DFT results

SiF₄ on the bare GaN(10-10) surface, adsorbed as the whole molecule, 1.01 per square nanometre by r2SCAN+rVV10 (remark: partly dissociated, with a bond stretched by over 18%) -> adsorption-induced deformation energy of the surface 0.61 eV, adsorbate contribution to the deformation energy 4.26 eV, interaction term of the adsorption energy, with adsorbate and surface in their deformed geometries -7.29 eV, adsorption energy contribution from nonlocal vdW correlation -0.31 eV, ΔZPE of adsorption 0.01 eV, maximum harmonic frequency of the adsorbate 1004 cm-1
CO adsorbate on As–S-paired GaAs(100)-(2×2), adsorbed as the whole molecule, 0.78 per square nanometre by r2SCAN+rVV10 (remark: a bond of the surface opens) -> adsorption-induced deformation energy of the surface 0.98 eV, adsorbate contribution to the deformation energy 0.02 eV, interaction term of the adsorption energy, with adsorbate and surface in their deformed geometries -1.32 eV, adsorption energy contribution from nonlocal vdW correlation -0.13 eV, ΔZPE of adsorption 0.07 eV, maximum harmonic frequency of the adsorbate 2022 cm-1
PH₃ adsorbed on the clean Au(111) surface, adsorbed as the whole molecule, 0.86 per square nanometre by r2SCAN+rVV10 (remark: the real surface's reconstruction is left out) -> adsorption-induced deformation energy of the surface 0.06 eV, adsorbate contribution to the deformation energy 0.08 eV, interaction term of the adsorption energy, with adsorbate and surface in their deformed geometries -1.08 eV, adsorption energy contribution from nonlocal vdW correlation -0.25 eV, ΔZPE of adsorption 0.08 eV, maximum harmonic frequency of the adsorbate 2454 cm-1
AsH3 adsorbed on bare monoclinic HfO2(001), coverage 0.95 per nm², intact by r2SCAN+rVV10 (remark: the surface is metastable, as it has a lower form) -> adsorption-induced deformation energy of the surface 0.10 eV, adsorbate contribution to the deformation energy 0.07 eV, interaction term of the adsorption energy, with adsorbate and surface in their deformed geometries -0.99 eV, adsorption energy contribution from nonlocal vdW correlation -0.22 eV, ΔZPE of adsorption 0.07 eV, maximum harmonic frequency of the adsorbate 2293 cm-1
O3 adsorbed on Ge(100)-(2×1), with one SH and one H on each dimer, and every SH on the same side of the row, coverage 0.78 per nm², intact by r2SCAN+rVV10 (remark: at best metastable, as a reacted form is lower in r2SCAN+rVV10; a bond of the surface opens) -> adsorption-induced deformation energy of the surface 2.42 eV, adsorbate contribution to the deformation energy 1.33 eV, interaction term of the adsorption energy, with adsorbate and surface in their deformed geometries -5.04 eV, adsorption energy contribution from nonlocal vdW correlation -0.24 eV, ΔZPE of adsorption 0.03 eV, maximum harmonic frequency of the adsorbate 898 cm-1
SiMe3Cl adsorbed on bare amorphous Al2O3, adsorbed as the whole molecule, 0.90 per square nanometre by r2SCAN+rVV10 (remark: one small patch, and a learned potential made the glass; at best metastable, as a reacted form is lower in r2SCAN+rVV10) -> adsorption-induced deformation energy of the surface 0.24 eV, adsorbate contribution to the deformation energy 0.08 eV, interaction term of the adsorption energy, with adsorbate and surface in their deformed geometries -1.23 eV, adsorption energy contribution from nonlocal vdW correlation -0.29 eV
CF4 adsorbed on bare Cu(100), coverage 0.99 per nm², intact by r2SCAN+rVV10 -> adsorption-induced deformation energy of the surface 0.00 eV, adsorbate contribution to the deformation energy 0.00 eV, interaction term of the adsorption energy, with adsorbate and surface in their deformed geometries -0.21 eV, adsorption energy contribution from nonlocal vdW correlation -0.16 eV, ΔZPE of adsorption 0.00 eV, maximum harmonic frequency of the adsorbate 1243 cm-1
chlorotrimethylsilane on the bare TiC(100) surface, adsorbed as the whole molecule, 0.82 per square nanometre by r2SCAN+rVV10 (remark: at best metastable, as a reacted form is lower in r2SCAN+rVV10) -> adsorption-induced deformation energy of the surface 0.03 eV, adsorbate contribution to the deformation energy 0.04 eV, interaction term of the adsorption energy, with adsorbate and surface in their deformed geometries -0.70 eV, adsorption energy contribution from nonlocal vdW correlation -0.39 eV
dicobalt hexacarbonyl tert-butylacetylene adsorbed on bare rutile TiO2(110), adsorbed as the whole molecule, 0.65 per square nanometre by r2SCAN+rVV10 -> adsorption-induced deformation energy of the surface 0.12 eV, adsorbate contribution to the deformation energy 0.06 eV, interaction term of the adsorption energy, with adsorbate and surface in their deformed geometries -1.47 eV, adsorption energy contribution from nonlocal vdW correlation -0.67 eV
ZrCl₄/m-WO₃(001) (clean surface), adsorbed as the whole molecule, 0.92 per square nanometre by r2SCAN+rVV10 -> adsorption-induced deformation energy of the surface 0.91 eV, adsorbate contribution to the deformation energy 0.71 eV, interaction term of the adsorption energy, with adsorbate and surface in their deformed geometries -3.23 eV, adsorption energy contribution from nonlocal vdW correlation -0.59 eV, ΔZPE of adsorption 0.03 eV, maximum harmonic frequency of the adsorbate 403 cm-1
dimethylamine on a pristine GaSb(110) surface, adsorbed as the whole molecule, 0.63 per square nanometre by r2SCAN+rVV10 -> adsorption-induced deformation energy of the surface 0.22 eV, adsorbate contribution to the deformation energy 0.04 eV, interaction term of the adsorption energy, with adsorbate and surface in their deformed geometries -1.66 eV, adsorption energy contribution from nonlocal vdW correlation -0.27 eV
aniline adsorbed on AlN(0001), with three F for every four top Al atoms, adsorbed as the whole molecule, 1.00 per square nanometre by r2SCAN+rVV10 (remark: the slab has an unscreened polarization field; a bond of the surface opens) -> adsorption-induced deformation energy of the surface 2.11 eV, adsorbate contribution to the deformation energy 0.27 eV, interaction term of the adsorption energy, with adsorbate and surface in their deformed geometries -5.99 eV, adsorption energy contribution from nonlocal vdW correlation -0.55 eV